Computed values

[r2SCAN ΔSCF on r2SCAN+rVV10 geometries] a-Ta2O5 (4.7 OH/nm²), N atom (in C4H13N2OTi; bonded to 2 C and Ti) of the adsorbed product of the step O-Ti(NMe2)3* + H2O → O-Ti(NMe2)2(OH)* + HNMe2 (earlier: Ti(NMe2)4 binds at O-H and loses NMe2 as HNMe2), coverage 0.79 × 10¹⁴ cm⁻² (remark: not checked against measurements; one small patch, and a learned potential made the glass; the surface is metastable, as it has a lower form; the product may have lower forms): N 1s core-level shift with respect to N bound to 2 C and Ti in gaseous Ti(NMe2)4 = 0.03 eV, initial-state part of the N 1s shift (relative to N bonded to 2 C and Ti in gaseous Ti(NMe2)4) = 1.01 eV, final-state (screening) part of the N 1s shift (relative to N bonded to 2 C and Ti in gaseous Ti(NMe2)4) = -0.98 eV
[r2SCAN ΔSCF on HSE06 geometries] Al2O3 on GaN(0001), N atom (bonded to 3 Ga at 1.84 to 1.85 Å; 2.2 Å from the defect's centre; 3.5 Å into the GaN from the interface at the N face (000-1) of GaN) at a Ga vacancy (charge -3; 4.2 Å into the GaN from the interface at the N face (000-1) of GaN) in a stack (remark: atoms' shifts narrowly missed their lab check; one small model of the interface; the glass has partly ordered): N 1s CLS vs. the same atom with the defect absent = -2.48 eV
[PBEsol ΔSCF on r2SCAN+rVV10 geometries] α-cristobalite SiO2(101) surface with 4.9 single silanol groups per nm², N atom (bonded to 2 C and Al; accepting an H bond from O; one of 3 alike) of intact adsorbed Al(NEt2)3, coverage 0.61 × 10¹⁴ cm⁻² (remark: not checked against measurements; at best metastable, as a reacted form is lower): core-level N 1s binding-energy shift (relative to N bonded to 2 C and Al in gaseous Al(NEt2)3) = 0.04 eV
[HSE06 ΔSCF] Si3N4 on Si(111), N atom (bonded to 3 Si at 1.76 to 1.77 Å; 3.4 Å from the defect's centre; 0.7 Å into the amorphous Si3N4 from the interface) at an N vacancy (charge 0; spin moment 1 μB; 1.2 Å into the amorphous Si3N4 from the interface) in a stack (remark: atoms' shifts narrowly missed their lab check; one small model of the interface; the mean of any spin-split line): N 1s XPS peak shift toward higher binding energy from the average position inside the amorphous Si3N4 before the defect is introduced = -0.40 eV
[r2SCAN ΔSCF on r2SCAN+rVV10 geometries] pristine Si0.5Ge0.5(100) with buckled dimers in a p(2×2) arrangement, N atom (bonded to 2 H and C, and to Si of the surface) of intact adsorbed aniline, coverage 0.82 × 10¹⁴ cm⁻² (remark: not checked against measurements; one random arrangement of the alloy): shift in nitrogen 1s binding energy from that of nitrogen bonded to 2 H and C in gaseous aniline = 1.07 eV, initial-state part of the N 1s shift (relative to N bonded to 2 H and C in gaseous aniline) = 3.35 eV, final-state (screening) part of the N 1s shift (relative to N bonded to 2 H and C in gaseous aniline) = -2.28 eV
[r2SCAN ΔSCF] cubic boron nitride, C_B–C_B complex, charge 0, atom: N with 3 B at 1.48 to 1.49 Å, 2.3 Å from the defect (remark: such values missed their lab check): ΔEB(N 1s) relative to the perfect crystal = -2.11 eV, initial-state contribution to the N 1s core-level shift relative to the perfect crystal = -2.15 eV, final-state contribution to the N 1s core-level shift relative to the perfect crystal = 0.04 eV
[RPBE ΔSCF on r2SCAN+rVV10 geometries] bare Cu(111), N atom (bonded to 2 C and Ge; N-C 1.44 to 1.45 Å, N-Ge 1.82 Å; one of 2 alike) of intact adsorbed Ge(NMe2)4, coverage 1.14 per nm² (remark: not checked against measurements; the hole is probably overscreened in this small cell): core-level N 1s binding-energy shift (relative to N bonded to 2 C and Ge in gaseous Ge(NMe2)4, after adding the adsorbate-free surface's work function) = 0.46 eV
[RPBE ΔSCF on r2SCAN+rVV10 geometries] clean C54-TiSi2(001) slab, N atom (in C6H18HfN3; bonded to 2 C and Hf) of reacted HfCp(NMe2)3 (split into C6H18HfN3 (on Si and Ti) and C5H5 (on Ti)), coverage 0.64 × 10¹⁴ cm⁻² (remark: not checked against measurements; the thin slab distorts; the surface is metastable, as it has a lower form; other products may be lower; the hole is probably overscreened in this small cell; a charge-transfer final state, so the main line may lie higher): core-level N 1s binding-energy shift (relative to N bonded to 2 C and Hf in gaseous HfCp(NMe2)3, a mean over 3 such atoms, after adding the adsorbate-free surface's work function) = -1.03 eV
[r2SCAN ΔSCF on r2SCAN+rVV10 geometries] β-Si3N4(0001) (6.0 NH2/nm², 6.0 NH/nm²), N atom (in a molecule with no bond to the surface; bonded to 2 C and Ta; N-C 1.45 to 1.46 Å, N-Ta 1.98 Å) of intact adsorbed Ta(NMe2)5, coverage 0.67 × 10¹⁴ cm⁻² (remark: not checked against measurements): core-level N 1s binding-energy shift (relative to N bonded to 2 C and Ta in gaseous Ta(NMe2)5, 1.45, 1.45 and 1.98 Å from its heavy neighbours) = -0.96 eV, initial-state part of the N 1s shift (relative to N bonded to 2 C and Ta in gaseous Ta(NMe2)5, 1.45, 1.45 and 1.98 Å from its heavy neighbours) = -0.16 eV, final-state (screening) part of the N 1s shift (relative to N bonded to 2 C and Ta in gaseous Ta(NMe2)5, 1.45, 1.45 and 1.98 Å from its heavy neighbours) = -0.80 eV
[r2SCAN ΔSCF on r2SCAN+rVV10 geometries] bare InAs(110), N atom (in NH2; bonded to 2 H, and to In of the surface) of the adsorbed product of the step NH3 → NH2* + H* (NH3 dissociates at a bond to H), coverage 0.64 per nm² (remark: not checked against measurements; the product may have lower forms): EB(N 1s) − EB(N 1s of N bonded to 3 H in gas-phase NH3) = -4.09 eV, initial-state contribution to the nitrogen 1s chemical shift from nitrogen with 3 bonded hydrogen neighbours in NH3 vapour = -0.45 eV, final-state component ΔE_final of the N 1s shift from N bonded to 3 H in NH3 gas = -3.64 eV
[HSE06 ΔSCF on r2SCAN+rVV10 geometries] chlorinated α-Al2O3(0001), with 5.1 terminal Cl and 5.1 bridging OH per nm², N atom (in C9H24HfN3; bonded to 2 C and Hf, and to Al of the surface; one of 2 alike) of the adsorbed product of the step O-H* + Hf(NEtMe)4 → O-Hf(NEtMe)3* + HNEtMe, coverage 0.73 per nm² (remark: not checked against measurements; the product may have lower forms): N 1s core-level shift relative to N bonded to 2 C and one Hf in gas-phase Hf(NEtMe)4 = 2.59 eV
[HSE06 ΔSCF on r2SCAN+rVV10 geometries] clean Si(100)-p(2×2) with buckled dimers, N atom (bonded to 2 C and Zr, and to Si of the surface; one of 2 alike) of intact adsorbed Zr(NEtMe)4, coverage 0.42 × 10¹⁴ cm⁻² (remark: not checked against measurements; partly dissociated, with a bond stretched by over 18%): N 1s photoemission binding-energy shift ΔEb from the N site bonded to 2 C and Zr in an isolated TEMAZr molecule = 1.48 eV
[HSE06 ΔSCF] SiO2 on the Si3N4 substrate, N atom (bonded to 3 Si at 1.67 to 1.79 Å; 3.3 Å from the defect's centre; 4.1 Å into the amorphous Si3N4 from the interface) at a Si dangling bond (backed by three N) with B in place of the Si (charge 0; 6.6 Å into the amorphous Si3N4 from the interface) in a stack (remark: atoms' shifts narrowly missed their lab check; one small model of the interface): N 1s XPS peak shift toward higher binding energy from the average position inside the amorphous Si3N4 before the defect is introduced = -0.15 eV
[r2SCAN ΔSCF on r2SCAN+rVV10 geometries] clean Ge(100)-p(2×2) with buckled dimers, N atom (in C2H6N; bonded to 2 C, and to Ge of the surface) of reacted Sn(NMe2)4 (split into C6H18N3Sn (on Ge) and C2H6N (on Ge)), coverage 0.78 × 10¹⁴ cm⁻² (remark: not checked against measurements; other products may be lower): nitrogen 1s binding energy minus that of nitrogen bonded to 2 carbon atoms and one tin atom in gaseous Sn(NMe2)4 = -0.73 eV, initial-state N 1s binding-energy shift vs. N bound to 2 C and Sn in gas-phase TDMASn = 1.00 eV, screening contribution to the N 1s binding-energy shift relative to N bonded to 2 C and Sn in tetrakis(dimethylamido)tin vapour = -1.73 eV
[HSE06 ΔSCF on r2SCAN+rVV10 geometries] hydroxylated monoclinic ZrO2(001), with 7.5 bridging OH per nm², N atom (in C9H17N2Zr; bonded to 2 C and Zr, and to Zr of the surface) of the adsorbed product of the step O-H* + ZrCp(NMe2)3 → O-Zr(C5H5)(NMe2)2* + HNMe2, coverage 0.93 per nm² (remark: not checked against measurements; the product may have lower forms): N 1s core-level binding-energy shift relative to N bonded to 2 C and Zr in gaseous ZrCp(NMe2)3, averaged over 3 such atoms = 0.11 eV
[PBEsol ΔSCF on r2SCAN+rVV10 geometries] clean (001)-oriented monoclinic HfO2 surface, N atom (bonded to 2 C and Hf, and to Hf of the surface; N-C 1.47 Å, N-Hf 2.29 Å, N-surface Hf 2.22 Å) of intact adsorbed HfCp(NMe2)3, coverage 0.95 × 10¹⁴ cm⁻² (remark: not checked against measurements; the surface is metastable, as it has a lower form; partly dissociated, with a bond stretched by over 18%; a bond of the surface opens): nitrogen 1s core-electron binding-energy shift relative to N bonded to 2 C and Hf in gaseous HfCp(NMe2)3, averaged over 3 such atoms = 0.32 eV
[RPBE ΔSCF on r2SCAN+rVV10 geometries] 0.5 ML O(3-fold hollow)/Mo(110)-(2×1), N atom (in C2H6N; bonded to 2 C, and to 2 Mo of the surface) of reacted ZrCp(NMe2)3 (split into C9H17N2Zr (on Mo and O) and C2H6N (on Mo)), coverage 0.89 × 10¹⁴ cm⁻² (remark: not checked against measurements; other products may be lower): core-level N 1s binding-energy shift (relative to N bonded to 2 C and Zr in gaseous ZrCp(NMe2)3, a mean over 3 such atoms, after adding the adsorbate-free surface's work function) = 0.49 eV
[PBEsol ΔSCF on HSE06 geometries] SiO2/GaN stack with interfaces on the polar GaN faces, N atom (bonded to 4 Ga at 1.96 to 2.00 Å; 2.9 Å from the defect's centre; 1.6 Å into the GaN from the interface at the Ga face (0001) of GaN) at an N vacancy (charge -1; 3.9 Å into the GaN from the interface at the Ga face (0001) of GaN) in a stack (remark: atoms' shifts narrowly missed their lab check; one small model of the interface): N 1s CLS vs. the same atom with the defect absent = -0.46 eV, contribution of initial-state effects to the nitrogen 1s XPS shift compared with the same atom without the defect = -0.28 eV, ΔEB^final(N 1s), screening term only, vs. the same atom without the defect = -0.18 eV
[PBEsol ΔSCF on HSE06 geometries] Si3N4/GaN stack with interfaces on the polar GaN faces, N atom (bonded to 3 Si at 1.79 to 1.82 Å; 2.4 Å from the defect's centre; 5.0 Å into the amorphous Si3N4 from the interface at the Ga face (0001) of GaN) at an N vacancy (charge -1; 3.7 Å into the amorphous Si3N4 from the interface at the Ga face (0001) of GaN) in a stack (remark: atoms' shifts narrowly missed their lab check; one small model of the interface; includes a wider rearrangement of the stack; atoms move off their sites; a lower structure may be missing; includes this model's interface dipole): N 1s CLS vs. the mean BE in the defect-free GaN interior = -0.21 eV, ΔE_init(N 1s) relative to the mean binding energy inside defect-free GaN = -0.65 eV, final-state contribution to the N 1s binding-energy shift relative to the mean line inside defect-free GaN = 0.44 eV
[PBEsol ΔSCF on r2SCAN geometries] wurtzite gallium nitride, Pb_Ga center, charge -1, atom: N with 3 Ga at 1.89 Å and 1 Pb at 2.41 Å, 2.4 Å from the defect (remark: such values missed their lab check): ΔEB(N 1s) relative to the perfect crystal = -1.47 eV
[RPBE ΔSCF on r2SCAN+rVV10 geometries] bare Ir(111), N atom (bonded to 2 C and Ta; N-C 1.45 to 1.47 Å, N-Ta 2.06 Å) of intact adsorbed Ta(NMe2)5, coverage 0.98 per nm² (remark: not checked against measurements; partly dissociated, with a bond stretched by over 18%): core-level N 1s binding-energy shift (relative to N bonded to 2 C and Ta in gaseous Ta(NMe2)5, a mean over 5 such atoms, after adding the adsorbate-free surface's work function) = 0.28 eV
[r2SCAN ΔSCF] TiN(001)/m-HfO2(010)/TiN(001) stack with 7.5 extra O atoms per nm², N atom (bonded to 1 C at 1.42 Å and 4 Ti at 2.16 to 2.22 Å; bonded to the added C; in the electrode's outer plane) at C on O's site (1.0 Å outside the electrode's outer plane) in a stack (remark: atoms' shifts narrowly missed their lab check; one small model of the interface; includes a wider rearrangement of the stack; atoms move off their sites): N 1s CLS vs. the same atom with the defect absent = 1.55 eV
[PBEsol ΔSCF on r2SCAN+rVV10 geometries] bare amorphous InGaZnO4, N atom (in C10H30N5Ta; bonded to 2 C and Ta, and to Ga of the surface; one of 2 alike) of reacted Ta(NMe2)5 (split into C8H24N4Ta (on Ga and O) and C2H6N (on Ga)), coverage 0.86 per nm² (remark: not checked against measurements; one small patch, and a learned potential made the glass; other products may be lower): core-level N 1s binding-energy shift relative to N bonded to 2 C and Ta in gaseous Ta(NMe2)5, a mean over 5 such atoms = 1.25 eV
[PBEsol ΔSCF on HSE06 geometries] Al0.25Ga0.75N coherently grown on (0001)-oriented GaN, N atom (bonded to 3 Ga at 1.91 to 1.95 Å and 1 Al at 1.92 Å; 2.3 Å from the defect's centre; 6.1 Å into the Al0.25Ga0.75N from the interface at the Ga face (0001) of GaN) at interstitial H (charge -1; 4.8 Å into the Al0.25Ga0.75N from the interface at the Ga face (0001) of GaN) in a stack (remark: atoms' shifts narrowly missed their lab check; one small model of the interface; the alloy is an ordered stand-in): N 1s CLS vs. the same atom with the defect absent = -0.50 eV, contribution of initial-state effects to the nitrogen 1s XPS shift compared with the same atom without the defect = -0.46 eV, ΔEB^final(N 1s), screening term only, vs. the same atom without the defect = -0.04 eV